We ran r²SCAN+rVV10 on the reaction N-H* + MoCl5 → N-MoCl4* + HCl at a full inhibitor layer of 2,2,6,6-tetramethyl-3,5-heptanedione (enol) (bound by Hthd + NH2* → C11H19O2* + NH3; 1.7 per nm²) on a-Si3N4 surface bearing 4.3 NH2 groups and 4.3 NH groups per nm² (surface cell area 1.16 nm²) (remark: not checked against measurements; a higher saddle may lie on the way; from a constrained structure, not a true saddle; its edge-sharing tetrahedra may be unusually reactive; its electronic state is in doubt; one patch of a glass that a learned potential made; the slab has a lower form) and found that its energy barrier with respect to the adsorbed state is 1.70 eV. We ran r²SCAN+rVV10 on the reaction C3H7Si* → C3H7* + Si* at a full inhibitor layer of trichloro(propyl)silane (bound by Si(nPr)Cl3 → SiC3H7* + 3 Cl*; 1.3 per nm²) on W (110), bare (surface cell area 1.48 nm²) (remark: this method missed its lab check on layers' densities and losses) and found that its energy barrier to reaction is 1.62 eV. We ran rev-vdW-DF2//r²SCAN+rVV10 on the etch step *Ga + *OH + HF(g) → *Ga-F + H2O(g) (HF turning OH into H2O) on GaAs(110), with one OH on each top Ga and one H on each top As (1.35 nm² supercell) (remark: not checked against measurements; the surface is metastable, as it has a lower form) and found that its reaction barrier with respect to the adsorbed reactant is 0.33 eV, its ETS relative to the separated reactants is -0.51 eV, its reverse barrier from the adsorbed products is 0.33 eV and its overall activation energy with desorption included, taken as the largest climb from any state to a later one is 0.46 eV. When the reaction HfCl4 → HfCl3* + Cl* on amorphous Al2O3 film surface with an areal OH density of 7.2/nm² (surface cell area 1.11 nm²) is calculated with ωB97M-V//r²SCAN+rVV10 (remark: r2SCAN+rVV10 missed its lab check on barriers; includes a surface proton's move; one patch of a glass that a learned potential made; other bonds change too; the slab has a lower form), the energy barrier with respect to the adsorbed state is 0.19 eV. We ran HSE06-D3(BJ)//r²SCAN+rVV10 on the etch step (*Si)2GeF2 + HF(g) → (*Si)GeF3 + *SiH (HF breaking the Ge-Si back bond; once the site has reacted with 1 F2) on F-terminated Si0.5Ge0.5(100)-(2×1) surface with one F per dimer atom (bonded neighbors of one Ge in the initial state: F (1.72 Å), F (1.77 Å), Si (2.39 Å), Si (2.40 Å), lateral cell area 1.22 nm²) (remark: r2SCAN+rVV10 missed its lab check on barriers; one random arrangement of the alloy) and found that its reaction barrier with respect to the adsorbed reactant is 2.05 eV, its ETS relative to the separated reactants is 1.63 eV and its backward reaction barrier is 1.71 eV. When the etch step (*Si)SiF3 + HF(g) → *SiH + SiF4(g) (HF breaking the last Si-Si back bond; once the site has reacted with 2 F2) on Si(111) with one F bonded to every outermost Si atom (1.15 nm² supercell) is calculated with RPBE//r²SCAN+rVV10 (remark: r2SCAN+rVV10 missed its lab check on barriers; a lower path may exist; an adsorbed atom starts beneath the surface), the reaction barrier with respect to the adsorbed reactant is 1.46 eV, the ETS relative to the separated reactants is 1.72 eV, the reverse barrier from the adsorbed products is 3.88 eV and the overall activation energy with desorption included, taken as the largest climb from any state to a later one is 1.72 eV. We ran r²SCAN+rVV10 on the reaction Ge2H6(g) → GeH3* + GeH3* (dissociative adsorption; the two halves go to facing atoms of two dimer rows) at whichever two nearby dimer atoms give the lowest path (bare Ge and bare Ge) on clean Ge(001)-(2×1) under −1.5% biaxial strain (2.48 nm² supercell) (remark: this method missed its lab check on barriers; a lower path may exist) and found that its activation energy with respect to the adsorbed reactant is 0.55 eV, its TS energy vs. separated reactants is -0.02 eV, its backward reaction barrier is 1.50 eV and its energetic span δE, max(Ej − Ei) with state j after state i is 0.55 eV. We ran HSE06-D3(BJ)//r²SCAN+rVV10 on the reaction O-H* + SiH2I2 → O-SiH2I* + HI (first ligand exchange) on OH-covered a-SiO2 with 4.1 OH nm⁻² (1.45 nm² supercell) (remark: r2SCAN+rVV10 missed its lab check on barriers; one patch of a glass that a learned potential made) and found that its activation energy with respect to the adsorbed reactant is 1.05 eV, its TS energy vs. separated reactants is 0.09 eV, its reverse barrier from the adsorbed products is 0.83 eV and its overall reaction barrier, maximum energy rise from any state to a subsequent state, including product desorption is 1.05 eV. When the reaction FC6H4NH2 → C6H5FN* + H* (by C-H scission) on bare Ru(0001) (1.01 nm² cell) is calculated with RPBE//r²SCAN+rVV10 (remark: r2SCAN+rVV10 missed its lab check on barriers), the energy barrier with respect to the adsorbed state is 0.92 eV and the apparent activation energy relative to the separated reactants is 0.20 eV. We ran r²SCAN+rVV10 on the reaction [C2H3O2]* + MoCl5 → Cl* + [C2H3O2]MoCl4* at a full inhibitor layer of acetic acid (bound by AcOH → C2H3O2* + ½ H2; 5.6 per nm²) on bare TiN(100) surface (surface cell area 1.78 nm²) (remark: not checked against measurements; from a constrained structure, not a true saddle; the adsorbed precursor is ionized, so this holds only at about one per cell) and found that its energy barrier with respect to the adsorbed state is 0.73 eV. When the reaction O-H* + SiMe2(NMe2)2 → O-SiMe2(NMe2)* + HNMe2 (SiMe2(NMe2)2 = bis(dimethylamino)dimethylsilane) on amorphous HfO2 film surface with an areal OH density of 6.7/nm² (surface cell area 1.19 nm²) is calculated with ωB97M-V//r²SCAN+rVV10 (remark: r2SCAN+rVV10 missed its lab check on barriers; one patch of a glass that a learned potential made), the energy barrier with respect to the adsorbed state is 0.82 eV and the apparent activation energy relative to the separated reactants is -0.57 eV. We ran PBE0-D3(BJ) on r²SCAN+rVV10 geometries on the reaction P-O + H2O → P-OH + H-O of one molecule with one P-O bond in B/P co-doped amorphous silica (3 B and 2 P per 14 Si, Si28B6P4O75 supercell) (at a representative 1.57 Å P–O bond, attacked P coordinated by 4 O, leaving O by 1 P and 1 Si, P–O–Si angle 127°) (remark: barely checked against measurements; the glass is a bond-switching model; other bonds change too; probably about 0.2 eV too low, to judge by coupled cluster on molecules; the highest of 3 saddles; the H passes by way of another atom; includes the molecule's move from another atom, where it may react more easily; a higher saddle may lie on the way) and found that its reaction barrier measured from the molecule's most stable state beside the bond is 1.73 eV. We ran RPBE//r²SCAN+rVV10 on the reaction Bi (adatom) + Sb (top layer) → Bi (top layer) + Sb (adatom) (an adatom's exchange into the top layer) on clean GaSb (110) facet (1.58 nm² supercell) (remark: not checked against measurements) and found that its ΔE‡ is 0.84 eV and its backward reaction barrier is 0.63 eV. We ran ωB97M-V//r²SCAN+rVV10 with a CCSD(T) cluster correction on the reaction SiCl2(g) + Cl* → SiCl3* (insertion in a surface bond) at a surface Si atom on Cl-covered Si(001)-2×1, with one C atom just under the site (2.36 nm² cell) (remark: not checked against measurements) and found that its activation energy with respect to the adsorbed reactant is 0.48 eV, its TS energy vs. separated reactants is 0.17 eV, its backward reaction barrier is 1.47 eV and its energetic span δE, max(Ej − Ei) with state j after state i is 0.48 eV. When the reaction GeH4(g) → GeH3* + H* (dissociative adsorption; GeH3 goes to the Ge atom and H to the Sn atom) at the two atoms of one dimer (bare Ge and bare Sn) on H-terminated Ge(001)-(2×1) except at the reaction site (2.56 nm² supercell) is calculated with RPBE//r²SCAN+rVV10 (remark: r2SCAN+rVV10 missed its lab check on barriers), the activation energy with respect to the adsorbed reactant is 0.95 eV, the TS energy vs. separated reactants is 1.16 eV and the energetic span δE, max(Ej − Ei) with state j after state i is 1.16 eV. We ran r²SCAN+rVV10 on the etch step CH3Cl(g) → CH3 (on 1 O) + Cl (on 2 Zn) (CH3Cl breaking its C-Cl bond) on uncovered amorphous InGaZnO4 surface (1.16 nm² supercell) (remark: not checked against measurements; one patch of a glass that a learned potential made) and found that its reaction barrier with respect to the adsorbed reactant is 0.55 eV, its ETS relative to the separated reactants is -0.46 eV and its backward reaction barrier is 1.89 eV. We ran r²SCAN+rVV10 on the reaction N-H* + Si2H6 → N-SiH2(SiH3)* + H2 on amorphous Si2N2O functionalized with NH2 at 1.7/nm², OH at 3.4/nm² and NH at 3.4/nm² (surface cell area 1.18 nm²) (remark: this method missed its lab check on barriers; its edge-sharing tetrahedra may be unusually reactive; one patch of a glass that a learned potential made; the slab has a lower form) and found that its energy barrier with respect to the adsorbed state is 1.57 eV and its apparent activation energy relative to the separated reactants is 1.10 eV. We ran r²SCAN+rVV10 on the reaction Te (adatom) + As (top layer) → Te (top layer) + As (adatom) (an adatom's exchange into the top layer) on clean GaAs (110) facet (1.35 nm² supercell) (remark: not checked against measurements; a spin crossing wasn't calculated; its electronic state is in doubt) and found that its ΔE‡ is 0.96 eV and its backward reaction barrier is 0.84 eV. When the reaction Hf(OtBu)4 → C16H35HfO4* + H* (by C-H scission; Hf(OtBu)4 = tetrakis(tert-butoxo)hafnium) on Mo (110), bare (surface cell area 1.54 nm²) is calculated with optB88-vdW//r²SCAN+rVV10 (remark: r2SCAN+rVV10 missed its lab check on barriers), the energy barrier with respect to the adsorbed state is 0.74 eV and the apparent activation energy relative to the separated reactants is -2.08 eV. We ran rev-vdW-DF2//r²SCAN+rVV10 on the reaction EtOH → C2H5O* + H* (by C-H scission; EtOH = ethanol) on Cu (111), bare (surface cell area 0.88 nm²) (remark: r2SCAN+rVV10 missed its lab check on barriers) and found that its energy barrier with respect to the adsorbed state is 1.31 eV and its apparent activation energy relative to the separated reactants is 0.85 eV.